Compound, Case, Functional, Remark, Areal density of O(film)–Ni(electrode) contacts [per nm²], Shortest O(film)–Ni(electrode) distance [angstrom], Mean contact distance d(O_film–Ni_electrode) [angstrom], Areal density of Zr(film)–O(electrode) contacts [per nm²], Shortest Zr(film)–O(electrode) distance [angstrom], Mean contact distance d(Zr_film–O_electrode) [angstrom]
a shorted capacitor of polar (Pca21) ZrO2 (001) between NiO2-ended LaNiO3(001) electrodes, "8 cation planes thick, cubic perovskite LaNiO3 strained to fit the film, abrupt single-domain model, polarization counted from cubic fluorite, at the interface that the polarization points toward", r2SCAN+rVV10, not checked against measurements; the electrode is strained by up to 5.7%; an electrode reconstructed, 7.5, 1.86, 1.86, 22.5, 2.29, 2.36